We ran LAK on r2SCAN geometries on an O atom (bonded to 1 In, 1 Ga and 2 Zn; 3.36 Å from the defect) (the higher in coupling of 2 such) at an O vacancy (charge 0; the missing O was bonded to 2 In and 1 Zn; nearest metals Zn at 1.7 Å, In at 1.9 Å, In at 2.4 Å, Zn at 2.9 Å and Zn at 3.1 Å) in InGaZnO4 (amorphous, quench rate = 270 K/ps) (remark: such values missed their lab check; a learned potential made the glass) and found that its nuclear quadrupole coupling constant C_Q of ¹⁷O is 4.93 MHz.